First-principles data

A H interstitial complexed with an O interstitial in 4H-SiC (P6_3mc) (4H polytype, charge -1, Cs symmetry, local vibrational mode: the highest of 4, mainly a stretch of Si-H) was studied in RPBE at r²SCAN's lattice (remark: the structure may be metastable in r2SCAN), where its harmonic vibrational frequency equals 2083 cm-1.
An O atom (bonded to C, and to Ti of the surface; O-C 1.24 Å, O-surface Ti 2.10 Å) of intact adsorbed W(CO)6 on bare TiN(100) surface (adsorbed at a surface density of 0.86 × 10¹⁴ per cm²) was studied in r²SCAN ΔSCF on r²SCAN+rVV10 geometries (remark: its lab check passed, but had no case like this), where its O 1s BE (vs. EF, one-point calibration to experiment) equals 531.76 eV.
An O atom (neighbours Ga at 1.89 Å (which has 4 O), Ga at 2.02 Å (5 O), In at 2.14 Å (5 O), In at 2.57 Å (5 O), In at 2.60 Å (6 O); 2.68 Å from the defect) at an O vacancy holding one H (charge -1; as H on metal; the missing O was bonded to 4 In; nearest metals In at 2.0 Å, In at 2.1 Å, In at 2.2 Å, In at 2.8 Å and Ga at 3.3 Å) in In-Ga-O in the amorphous phase (In:Ga at. ratio 1:2) was studied in r2SCAN meta-GGA (remark: such values missed their lab check; a learned potential made the glass; metals trap two of the electrons, and in HSE06 such forms are almost never as stable as charge +1), where its ¹⁷O NMR quadrupolar coupling parameter C_Q equals 2.73 MHz and its asymmetry parameter η of the electric field gradient tensor equals 0.40.
An O atom (neighbours Zn at 1.99 Å (which has 4 O), Zn at 1.99 Å (4 O), Zn at 2.08 Å (4 O), In at 2.08 Å (4 O); 2.57 Å from the defect) at interstitial H (charge -1; as H on metal; nearest metals Zn at 1.7 Å, Zn at 1.7 Å, Zn at 2.6 Å, In at 3.0 Å and Zn at 3.1 Å) in amorphous In-Zn oxide (In:Zn = 1:3) was studied in r2SCAN meta-GGA (remark: such values missed their lab check; a learned potential made the glass; usually not the lowest form at this charge; includes a lasting rearrangement of the glass), where its ¹⁷O NMR quadrupolar coupling parameter C_Q equals -1.78 MHz and its asymmetry parameter η of the electric field gradient tensor equals 0.31.
Within r²SCAN + Boltzmann transport with a constant relaxation time, LaMgRh (Pnma) (relaxed using the r2SCAN functional, b the shortest axis and c the longest) (remark: this method missed its lab check on Hall coefficients for a constant mean free path; so anisotropic that a polycrystal's value can lie far from the mean) is found to have a low-field Hall coefficient R0 for H ∥ a at T = 295 K of -2.88 ×10⁻¹⁰ m³/C, an ordinary RH at 295 K (H ∥ b, low-field limit, negative if electron-like) of -2.27 ×10⁻¹⁰ m³/C, an ordinary part of the weak-field Hall coefficient at 295 K for H//c (RH < 0 if electron-like) of 2.82 ×10⁻¹⁰ m³/C and an ordinary Hall effect (OHE) coefficient averaged over orientations at 295 K (weak field, negative for electrons) of -0.775 ×10⁻¹⁰ m³/C.
Within transition-state theory on HSE06-D3(BJ)//r²SCAN+rVV10, the reaction MeSO3H → O3SMe* + H* (by O-H scission, opening one of the surface's Si-O bonds; MeSO3H = methanesulfonic acid) on methylated amorphous SiO2 with 2.8 Si-CH3/nm² and 1.4 OH/nm² (model of SiOCH) (1.45 nm² supercell, gas pressure 10 Pa) (remark: r2SCAN+rVV10 missed its lab check on sticking probabilities; one patch of a glass that a learned potential made; the product can fall back, so it assumes a further step that takes 1 s; the slab may have a lower form; with estimated vibrations) is found to have a log₁₀ of the net reaction rate per surface site (s⁻¹) at 150 °C, side reactions ignored of -18.9, a log₁₀ of the net reaction rate per surface site (s⁻¹) at 250 °C, side reactions ignored of -18.1, a log₁₀ of the net reaction rate per surface site (s⁻¹) at 350 °C, side reactions ignored of -17.5 and a log₁₀ of the net reaction rate per surface site (s⁻¹) at 450 °C, side reactions ignored of -17.0.
Within rev-vdW-DF2 with HSE06 band edges, Al-site Ge in normal spinel MgAl2O4 (each chemical potential set to the energy per atom of the pure element) (remark: not checked against measurements) is found to have a ΔHf (EF = E_VBM + Eg/2) of 4.26 eV and a defect charge state q (EF at midgap) of 1 e.
Within r2SCAN meta-GGA, non-polar orthorhombic (Pbcn) Hf0.5Zr0.5O2 with Al on 12.5% of the cation sites and Ta on 12.5% of the cation sites (stress-free, one quasi-random Hf12Zr12Al4Ta4O64 cell) (remark: not checked against measurements) is found to have a computed E_gap (counting any defect levels) of 4.27 eV.
the gas-phase reaction ZnCl(OAc) → ZnCl + OAc was studied in ωB97M-V//PBE0-D3(BJ) (remark: not checked against measurements), where its bond dissociation enthalpy (BDE) at 298 K equals 431.0 kJ/mol, its reaction free energy at 298 K and 1 bar equals 382 kJ/mol, its reaction free energy at 500 K and 1 bar equals 347 kJ/mol and its reaction free energy at 700 K and 1 bar equals 312 kJ/mol.
Within B3LYP-D4/C-PCM, the intermediate in the aqueous oxidation of the Si-H bond of SiF3-H by H2O2 (3 further explicit waters, etchant at 1 mol/L, multistep oxidation; at this point: adduct) is found to have an internuclear distance of the scissile Si–H bond to the leaving group of 1.477 Å, a new-bond length d(Si–O) of 1.804 Å and an angle between the newly bound group and the leaving group at the reaction center of 83 degrees.
adsorbed Al(CH3)2Cl on Ni(111) was studied in detailed balance with unit sticking on optB88-vdW//rev-vdW-DF2 (remark: the same calculation in rev-vdW-DF2 missed its lab check on binding energies; a bond is so stretched that an adsorbate may be little more than its pieces; a pose with a barely broken bond is lower; some starts fell apart, so it may be short-lived), where its log10 k_des(200 °C) in s⁻¹ equals 2.2, its log10 k_des(300 °C) in s⁻¹ equals 4.8 and its log10 k_des(400 °C) in s⁻¹ equals 6.6.
Al-site Ta in ordered In0.75Al0.25As (P-43m) (ordered alloy) was studied in HSE06 hybrid DFT, where its most positive stable charge equals 2 e and its minimum stable charge q_min equals 0.00 e.
Within GGA-PBEsol, HfSi in amorphous form (liquid-quenched) (remark: a learned potential made the glass) is found to have a mass density of 9.82 g/cm³ and a volume change from the Pnma crystal with as many atoms (uncertain by 0.5 points or more) of 4.7 %.
Within LAK on r²SCAN geometries, a Ga atom (bonded to 4 O at 1.81 to 1.89 Å) in low-density amorphous InGaZnO4 (5.53 g/cm³) (quenched sample no. 5, free of defects) (remark: such values missed their lab check; a learned potential made the glass) is found to have a nuclear quadrupole coupling constant C_Q of ⁷¹Ga of -15.3 MHz.
Within ωB97M-V/C-PCM//B3LYP-D4, the aqueous oxidation of the Si-H bond of SiH(SiH3)2-H (a cluster model of silicon) by HOCl (3 further explicit waters, etchant at 1 mol/L, one-step oxidation) (remark: this method missed its lab check; the change with temperature is unreliable; B3LYP-D4 and ωB97M-V disagree, so the saddle may be misplaced) is found to have a log10 of the pseudo-first-order Eyring rate constant per bond in s⁻¹ at 80 °C and 1 mol/L etchant of -11.0.
H2 adsorbed on a full inhibitor layer of chlorotrimethylsilane (bound by SiMe3Cl → SiC3H9* + Cl*; 2.0 per nm²) on bare Mo(110) slab (lateral cell area: 1.54 nm²) was studied in r²SCAN+rVV10, where its closest H···Mo contact, H of the molecule to Mo of the surface equals 3.08 Å and its net charge of the adsorbed molecule by Bader charge analysis equals -0.03 e.
An O atom (neighbours Ga at 1.80 Å (which has 4 O), Ga at 1.86 Å (3 O), Zn at 2.03 Å (5 O); 3.07 Å from the defect) at an O vacancy (charge +1; the missing O was bonded to 2 Ga and 1 Zn; nearest metals Ga at 1.7 Å, Ga at 2.9 Å, Zn at 3.0 Å, Ga at 3.0 Å and Ga at 3.7 Å) in Ga-Zn-O in the amorphous phase (Ga:Zn at. ratio 1:1) was studied in HSE06 on r²SCAN geometries (remark: not checked against measurements; a learned potential made the glass; this form is never the stable one in HSE06), where its A_iso(¹⁷O) equals -53.7 MHz, its ¹⁷O hyperfine principal value (smallest in magnitude) equals -44.2 MHz, its intermediate-magnitude ¹⁷O A-tensor principal component equals -44.9 MHz and its principal ¹⁷O hyperfine coupling constant of largest magnitude equals -71.8 MHz.
a coherent epitaxial V film on Pd(110) was studied in RPBE (remark: the same calculation in r2SCAN+rVV10 missed its lab check on wetting; the program warned about an electronic state; the slab's magnetism may be an artefact), where its energy cost per film atom of growing monolayer 1 from strain-free bulk metal (negative when wetting is favoured) equals 0.01 eV, its formation energy of the first monolayer per unit area, from the bulk metal and the bare substrate equals 0.01 J/m2 and its monolayer binding energy per adatom, relative to atoms in vacuum, for the first ML (> 0 if bound) equals 4.83 eV.
rutile TiO2 with 2 Al for Ti and 1 O vacancy in 8 formula units (lowest arrangement found, (101) film clamped to the lattice of SnO2, space group P1, the ideal rutile cell's axes) was studied in DFT-LDA (remark: not checked against measurements; undoped rutile TiO2 comes out much too soft; includes local shifts around the defects), where its polar displacement parallel to a averaged over titanium sites equals 0.086 Å, its average polar displacement of Ti along b equals 0.065 Å and its polar displacement parallel to c averaged over titanium sites equals 0.061 Å.
Within ωB97M-V/SMD//B3LYP-D4, the second transition state in the aqueous oxidation of the Ga-As bond of Ga(OH)2(H2O)-AsH2 (a cluster model of GaAs) by H2O2 with H3O⁺ (3 further explicit waters, etchant at 1 mol/L, its parts already together, multistep oxidation; at this point: 2 H transfers) is found to have a bond order (Wiberg) of the Ga–As linkage to the departing fragment of 0.76, an intrinsic atomic orbital partial charge on the central gallium atom of 1.19 e and a charge of the departing As atom in the intrinsic atomic orbital basis of 0.89 e.
Within transition-state theory on ωB97M(2)//PBE0-D3(BJ), the gas-phase reaction V(NiPr2)4 → VH(NiPr2)3 + iPrN=CMe2 (remark: not checked against measurements) is found to have a log10 of the high-pressure-limit unimolecular rate constant k∞ in s⁻¹ at 200 °C of -9.3, a log10 of the high-pressure-limit unimolecular rate constant k∞ in s⁻¹ at 300 °C of -5.4 and a log10 of the high-pressure-limit unimolecular rate constant k∞ in s⁻¹ at 400 °C of -2.6.
Ir (fcc) sigma-3 (111)[1-10] symmetric tilt grain boundary containing H (1 solute atom per 0.77 nm²) was studied in r2SCAN meta-GGA (remark: only its sign was checked against measurements), where its ΔW_sep per solute atom (Rice-Wang), solute at the most stable site of either fracture surface, negative for embrittlement equals -1.62 eV and its ΔW_sep per unit area with the solute on its preferred fracture surface, at the most stable site equals -0.34 J/m2.
a single Mo adatom on the W_0.75Mg_0.25 top layer of W(110) was studied in transition-state theory on RPBE with r²SCAN+rVV10's prefactor (remark: not checked against measurements; the added element's arrangement is assumed), where its k_hop per path along the easiest direction (T = 25 °C) equals 1.2e-23 s⁻¹, its k_hop per path along the easiest direction (T = 100 °C) equals 2.2e-16 s⁻¹, its k_hop per path along the easiest direction (T = 250 °C) equals 4.1e-08 s⁻¹ and its k_hop per path along the easiest direction (T = 400 °C) equals 0.0016 s⁻¹.
atomic H adsorbed on β-Si3N4(0001) with 6.0 F and 6.0 NH per nm² (adsorbate surface density 0.67 × 10¹⁸ m⁻²) was studied in r²SCAN+rVV10, where its Q_Bader(adsorbate), net equals 0.02 e, its change in vacuum level on adsorption equals 0.00 eV and its size of the Hirshfeld-partitioned spin moment on the adsorbed species equals 0.84 μ_B.